crystal & case & method & remark & result \\
\hline
In2O3 with an amorphous structure & 108 O atoms, defect-free, melt-quenched sample 3 & LAK on r²SCAN geometries & such values missed their lab check; a learned potential made the glass & mean size of the quadrupole coupling C_Q of ¹⁷O (over all) 2.88 MHz; mean size of the quadrupole coupling C_Q of ¹⁷O (over the 40 bonded to 3 metals) 3.99 MHz; mean size of the quadrupole coupling C_Q of ¹⁷O (over the 67 bonded to 4 metals) 2.23 MHz \\
α-cristobalite SiO2(101) with 4.9 Si-CH3 per nm² & surface Si atom (bonded to 3 O, and to O of the adsorbate; 2.3 Å below the adsorbate-free surface's top heavy atom) beside reacted O3 (turned into CH3O3 (with CH3 from the slab, on Si)), coverage 0.61 per nm² & r²SCAN on r²SCAN+rVV10 geometries & other products may be lower & Bader charge of Si (ground state) 3.22 e; Bader charge of Si (with the core hole, counting its charge) 3.47 e \\